Simulation summary

According to rev-vdW-DF2, Rh(CO) adsorbed on Si-terminated MnP-type RhSi(011) (axes b < a < c) precovered with 2.5 Cl per nm² (supercell area of 1.58 nm²) (remark: this method missed its lab check on clean surfaces) has a formation energy referenced to solid Rh and gas-phase CH4, H2O and H2 of 1.27 eV and an adsorption energy difference from the bare surface (positive if weaker) of -0.06 eV.

According to rev-vdW-DF2, Hf(MeCp)2 adsorbed on Hf/N-terminated HfN(100) (remark: this method missed its lab check) has a reaction energy of formation from solid hafnium, gaseous CH4 and gaseous H2 of 9.96 eV.

According to HISS, the C vacancy near the interface of a SiO2 layer on 4H-SiC(1-100) (2.1 Å into the 4H-SiC from interface 2, at a site bonded to 4 Si, Fermi level at the VBM of 4H-SiC, against graphite) (remark: one site in one model; the defect moves or rebonds away from this site; not checked against measurements) has a ΔE_f, charge state +2 of 0.38 eV and a ΔE_f, charge state +1 of 2.36 eV.

At the HSE06 level, a vacant Si site near the boundary between HfSiO4 and a Si(001) substrate (d = 4.6 Å into Si, interface 1, upper Si (001)/HfSiO4, 4 Si neighbours bonded to the site, E_F = VBM(Si), referenced to Si) (remark: one site in one model; a nearby site is lower; a lower state of another sort isn't counted; not converged with the cell's size; not checked against measurements) shows a ΔE_f, charge state +1 of 3.26 eV and a ΔE_f, charge state -1 of 4.06 eV.

According to DD-PBE0, Cl_i in a-In-Ga-O (In:Ga = 3:1) (site where it relaxes to chloride at q = -1, with Cl–In bonds of 2.56 and 2.60 Å, Fermi level at the CBM, referenced to ½Cl2) (remark: a learned potential made the glass; not checked against measurements; one site in one model) has a ΔE_f (charge -1) of -0.34 eV.

At the RPBE//rev-vdW-DF2 level, CF2C(O)CHC(CF3)O adsorbed on Al/Cu-terminated η2-CuAl(001) (axes b < c < a) (remark: the same calculation in rev-vdW-DF2 missed its lab check; some starts fell apart, so it may be short-lived) shows a formation energy with H2O(g), CH4(g), HF(g) and H2(g) as reference species of 9.36 eV.

At the optB88-vdW//rev-vdW-DF2 level, Al(CH3)2* on Al/Co-terminated CoAl(110) precovered with 3.3 CH2CHCH2/nm² (supercell area of 0.91 nm²) (remark: the same calculation in rev-vdW-DF2 missed its lab check on clean surfaces) shows a reaction energy of formation from solid aluminum, gaseous CH4 and gaseous H2 of -0.21 eV.

At the r2SCAN level, an O atom in an interstitial position near the boundary between orthorhombic Hf0.5Zr0.5O2(100) and amorphous SiO2 (0.4 Å into the orthorhombic Hf0.5Zr0.5O2 from interface 1, bonded to 1 Hf + 2 O at charge +2, bonded to 1 Hf + 1 Si + 1 Zr at charge -2, Fermi level at the VBM of orthorhombic Hf0.5Zr0.5O2, against O2 molecules) (remark: one site in one model; its depth differs with its charge; not checked against measurements) shows a ΔE_f, charge state +1 of 0.52 eV.

According to RPBE//rev-vdW-DF2, adsorbed HCOO on Ru(10-15) with preadsorbed O at 8.9 atoms/nm² (supercell area of 1.35 nm²) (remark: the same calculation in rev-vdW-DF2 missed its lab check on clean surfaces; the search may have missed a lower arrangement of the layer) has a reaction energy to form it from the gases H2O, CH4 and H2 of 1.94 eV and an adsorption energy difference from the bare surface (positive if weaker) of 1.14 eV.

At the HSE06 level, oxygen interstitial near the heterointerface of an amorphous ZrO2 film on amorphous Al2O3 (4.4 Å into the amorphous ZrO2 from interface 2, bonded to 2 O + 1 Zr at charge +2, bonded to 3 Zr at charge -2, Fermi level at the VBM of amorphous ZrO2, against O2 molecules) (remark: one site in one model; includes a wider rearrangement of the stack; the defect moves or rebonds away from this site; its depth differs with its charge; not checked against measurements) shows a ΔE_f, charge state -2 of 4.45 eV.

According to r²SCAN+rVV10//rev-vdW-DF2, CH3CCHC on the (100) surface of iridium (remark: the same calculation in rev-vdW-DF2 missed its lab check) has a formation energy relative to CH4(g) and H2(g) of 3.26 eV.

At the optB88-vdW//rev-vdW-DF2 level, BH adsorbed on Rh(100) (remark: the same calculation in rev-vdW-DF2 missed its lab check; some starts fell apart, so it may be short-lived) shows a formation energy relative to BH3(g) and H2(g) of -2.24 eV.

According to RPBE//rev-vdW-DF2, atomic Al adsorbed on Al-terminated Al3Ti(110) precovered with 17.1 Al per nm² (supercell area of 1.4 nm²) (remark: the same calculation in rev-vdW-DF2 missed its lab check on clean surfaces; the surface itself rearranges; the layer rearranges into a higher form than its reference, and a lower one may exist) has a ΔE_form vs. Al(s) of 0.62 eV and an adsorption energy difference from the bare surface (positive if weaker) of 0.59 eV.

According to r2SCAN, near-interface N vacancy in Si3N4/GaN(1-100) (in a-Si3N4, 2.5 Å from interface 2, site bonded to 3 Si, E_F at the GaN VBM, referenced to molecular N2) (remark: one site in one model; not checked against measurements) has a ΔE_f, charge state +2 of -0.20 eV, a ΔE_f, charge state +1 of 0.04 eV, a ΔE_f, charge state 0 of 2.54 eV and a ΔE_f, charge state -1 of 5.79 eV.

According to HISS, near-interface Zn_Al in an a-Al2O3/a-InGaZnO4 stack (5.0 Å into the amorphous Al2O3 from interface 1, at a site bonded to 5 O, Fermi level at the VBM of amorphous InGaZnO4, against hcp Zn and fcc Al) (remark: one site in one model; not converged with the cell's size; a hybrid's energy for a metal is a doubtful reference; not checked against measurements) has a ΔE_f, charge state -1 of 8.65 eV.

According to rev-vdW-DF2, Ni adatom on Si-terminated NiSi2(111) at an Si precoverage of 10.4 nm⁻² (supercell area of 1.15 nm²) (remark: this method missed its lab check on clean surfaces) has a ΔE_form vs. Ni(s) of -0.11 eV and an adsorption energy difference from the bare surface (positive if weaker) of 0.17 eV.

According to r2SCAN, near-interface N_O in an a-Al2O3/a-InGaZn4O7 stack (5.2 Å into the amorphous Al2O3 from interface 1, at a site bonded to 3 Al, Fermi level at the VBM of amorphous InGaZn4O7, against N2 molecules and O2 molecules) (remark: one site in one model; not checked against measurements) has a ΔE_f, charge state +1 of 3.82 eV, a ΔE_f, charge state 0 of 4.88 eV and a ΔE_f, charge state -1 of 6.14 eV.

At the HISS level, O_i in a-Ga-Zn-O (Ga:Zn = 2:1) (at a site where it rests at charge 0 as a peroxide ion, with O bonded to Ga at 1.96 Å, Zn at 2.02 Å, and O bonded to Zn at 1.98 Å, Ga at 1.98 Å, Fermi level at the conduction band minimum, against ½O2) (remark: a learned potential made the glass; not checked against measurements, and a related check on crystals missed; one site in one model) shows a ΔE_f (charge 0) of 1.14 eV.

At the r²SCAN+rVV10//rev-vdW-DF2 level, Ni(CH3CH(CH3)NCHCHNC(CH3)CH3) adsorbed on Ni/Si-terminated NiSi(010) (axes b < a < c) (remark: the same calculation in rev-vdW-DF2 missed its lab check) shows a formation energy referenced to solid Ni and gas-phase CH4, NH3 and H2 of 5.67 eV.

At the r2SCAN level, near-interface N vacancy in Al2SiO5/GaN(0001) (1.5 Å into the GaN from interface 1, the Ga face, (0001), of GaN against Al2SiO5, at a site bonded to 4 Ga, Fermi level at the VBM of GaN, against N2 molecules) (remark: one site in one model; the defect moves or rebonds away from this site; not checked against measurements) shows a ΔE_f, charge state +1 of 1.29 eV.

At the r2SCAN level, interstitial O near the interface of monoclinic HfO2(001) on amorphous SiO2 (0.1 Å into the amorphous SiO2 from interface 2, bonded to 2 Si at charge 0, bonded to 2 Si at charge -2, Fermi level at the VBM of monoclinic HfO2, against O2 molecules) (remark: one site in one model; the defect moves or rebonds away from this site; its depth differs with its charge; not checked against measurements) shows a ΔE_f, charge state -1 of 2.87 eV.

According to optB88-vdW//rev-vdW-DF2, OH adsorbed on Mo(110) with a precoverage of 1.7 C6H6 nm⁻² (supercell area of 1.75 nm²) (remark: the same calculation in rev-vdW-DF2 missed its lab check on clean surfaces) has a formation energy relative to H2O(g) and H2(g) of -1.35 eV.

According to rev-vdW-DF2, Ta(CH3O)(NH2)(ads) on nitrogen-terminated ε-TaN(10-11) (remark: this method missed its lab check) has a ΔE_form, energy zero set by solid Ta and CH4, H2O, NH3 and H2 gases of -1.89 eV.

According to DD-PBE0, Cl_O in amorphous Ga-Zn oxide (Ga:Zn = 1:2) (O site with d(O–Ga) = 1.85 Å and d(O–Zn) = 2.01, 2.01, 2.10 Å in the defect-free cell, ε_F at CBM, μ = ½E(Cl2) and ½E(O2)) (remark: a learned potential made the glass; not checked against measurements; one site in one model; may include the glass's own relaxation; includes a lasting rearrangement of the glass) has a ΔE_f (charge +1) of 2.47 eV.

At the rev-vdW-DF2 level, adsorbed CNH2 on the Mo–Si-terminated t-MoSi2(110) surface (t = tetragonal) (remark: this method missed its lab check) shows a reaction energy to form it from the gases CH4, NH3 and H2 of 0.77 eV.

At the HISS level, F on O's site in amorphous Ga-Zn oxide (Ga:Zn = 1:5) (at an O site originally bonded to Ga at 1.87 Å, Zn at 2.02 Å, Zn at 2.03 Å, Zn at 2.12 Å, Fermi level at the conduction band minimum, against ½F2 and ½O2) (remark: a learned potential made the glass; not checked against measurements; one site in one model; includes a lasting rearrangement of the glass) shows a ΔE_f (charge +1) of -0.57 eV.

At the optB88-vdW//rev-vdW-DF2 level, NiCl on Ni-terminated δ-Ni2Si(100) (b < a < c setting) with 5.7 I nm⁻² preadsorbed (supercell area of 1.05 nm²) (remark: the same calculation in rev-vdW-DF2 missed its lab check on clean surfaces) shows a reaction energy of formation from solid nickel, gaseous HCl and gaseous H2 of -1.45 eV and an adsorption energy difference from the bare surface (positive if weaker) of -0.12 eV.

At the RPBE//rev-vdW-DF2 level, Ni(CH2CHCH2)(CH2CHCH)(ads) on NiAl(100) with Al termination (remark: the same calculation in rev-vdW-DF2 missed its lab check) shows a reaction energy of formation from solid nickel, gaseous CH4 and gaseous H2 of 5.33 eV.

At the r²SCAN+rVV10//rev-vdW-DF2 level, SiH3SiHSiH3 on Si-terminated NbSi2(10-12) with 13.7 preadsorbed Si atoms per nm² (supercell area of 1.53 nm²) (remark: the same calculation in rev-vdW-DF2 missed its lab check on clean surfaces; the layer has a lower arrangement that the search missed) shows a formation energy relative to SiH4(g) and H2(g) of -0.99 eV.

According to r²SCAN+rVV10//rev-vdW-DF2, CH3CHCHC adsorbed on the (131) surface of C54-phase TiSi2 with mixed Si/Ti termination (lattice parameters a < b < c) (remark: the same calculation in rev-vdW-DF2 missed its lab check) has a formation energy relative to CH4(g) and H2(g) of 3.37 eV.

At the RPBE//rev-vdW-DF2 level, CH3NCH adsorbed on Al-terminated Ni2Al3(10-11) (remark: the same calculation in rev-vdW-DF2 missed its lab check) shows a reaction energy to form it from the gases CH4, NH3 and H2 of 1.99 eV.

At the HISS level, a single F-for-O substitution in an amorphous oxide with cation composition In:Ga:Zn = 5:1:3 (O site, original bond lengths Ga–O 1.92 Å, Zn–O 2.14 Å, In–O 2.26 and 2.28 Å, E_F at the CBM, referenced to ½F2 and ½O2) (remark: a learned potential made the glass; not checked against measurements; one site in one model) shows a ΔE_f (charge +1) of -0.81 eV.